HSE06 run on Co2MoSi3 (No. 160), point defect Sb_Si (site 1 of 3), 1 of 12 replaced (remark: doubtful: it includes the strain energy of another functional's geometry) finished: energy of substitution = 1.96 eV
HSE06 run on chalcopyrite ZnSnP2, point defect Sc_Zn, 1 of 10 replaced finished: energy of substitution = -0.01 eV
OFR2 run on VNiP (No. 189), point defect Cu_Ni, 1 of 9 replaced (remark: doubtful: it includes the strain energy of another functional's geometry) finished: energy of substitution = 1.15 eV
AM05 run on Bi2Ge3O9 (No. 176), point defect Se_Ge, 1 of 6 replaced (remark: doubtful: it includes the strain energy of another functional's geometry) finished: energy of substitution = 3.60 eV
LDA run on InAl2As2Sb (Pm), Ti substituting for In (next to 3 As and 1 Sb), 1 in 4 (remark: doubtful: it includes the strain energy of another functional's geometry) finished: energy of substitution = 0.33 eV
r2SCAN+D3(BJ) run on CuHgF5 (No. 12), point defect Zn_Cu, 1 of 4 replaced finished: energy of substitution = -1.37 eV
r2SCAN run on IrCo5 (No. 189), point defect Fe_Co (next to 9 Co and 3 Ir), 1 of 30 replaced finished: energy of substitution = 0.08 eV
HSE06 run on Heusler ZrAu2In (No. 225), point defect Pt_Au, 1 of 16 replaced (remark: doubtful) finished: energy of substitution = -1.22 eV
r2SCAN run on Hf2ZrRhAu2Al3 (Amm2), Ti substituting for Zr, 1 in 4 finished: energy of substitution = 0.65 eV
r2SCAN run on Nb2VAu2 (No. 139), point defect Ti_V, 1 of 5 replaced finished: energy of substitution = 0.00 eV
TM run on Zr2TiS3Se3, point defect Sc_Zr (next to 3 S and 3 Se) in a sheet, 1 of 6 replaced (remark: doubtful: it includes the strain energy of another functional's geometry) finished: energy of substitution = 0.09 eV
HSE06 run on Cd3S2Te (Fdd2), Cl substituting for S (site 3 of 3), 1 in 8 (remark: doubtful: it includes the strain energy of another functional's geometry) finished: energy of substitution = 0.85 eV
PET-OMAD-S (machine-learned potential) run on Cr3Si-type Mo3Al, point defect Li_Mo, 1 of 24 replaced finished: energy of substitution = 1.75 eV
r2SCAN+D3(BJ)-ATM run on fergusonite YTaO4 (No. 15), point defect Mo_Y, 1 of 8 replaced finished: energy of substitution = 7.42 eV
HSE06 run on Rb2NaAs (No. 194), point defect Ge_As, 1 of 8 replaced (remark: doubtful: it includes the strain energy of another functional's geometry) finished: energy of substitution = 2.12 eV
PET-OMAD-S (machine-learned potential) run on Li2SrSnSe4 (No. 121), point defect Na_Li, 1 of 8 replaced finished: energy of substitution = 0.41 eV
HSE06 run on Ba2AuInO4 (P4/mmm), Cd substituting for In, 1 in 4 finished: energy of substitution = 3.21 eV
PBEsol run on CsB3H3 (Fm-3m), Si substituting for B, 1 in 24 (remark: doubtful: the cell's symmetry or starting geometry may have kept it from a lower structure) finished: energy of substitution = 3.48 eV
WC run on MgNb4O10 (No. 1), point defect Zr_Nb (site 4 of 4), 1 of 8 replaced (remark: doubtful: it includes the strain energy of another functional's geometry) finished: energy of substitution = -2.14 eV
r2SCAN+rVV10 run on ZrWMo2S8 (No. 156), point defect Bi_Zr, 1 of 4 replaced finished: energy of substitution = 5.79 eV
r2SCAN+rVV10 run on L12 VIr3, point defect Ru_Ir, 1 of 24 replaced finished: energy of substitution = 0.38 eV
r2SCAN+D3(BJ) run on Fr2ZnF4 (No. 139), point defect Cl_F (next to 1 Zn), 1 of 20 replaced (remark: doubtful: it includes the strain energy of another functional's geometry) finished: energy of substitution = 2.13 eV
PET-OMat-S (machine-learned potential) run on hcp Ni (No. 194), point defect Cu_Ni, 1 of 36 replaced finished: energy of substitution = 0.16 eV
MS1 run on SrPtCu4 (No. 187), point defect Au_Cu (6-fold site), 1 of 24 replaced (remark: doubtful: it includes the strain energy of another functional's geometry) finished: energy of substitution = -0.61 eV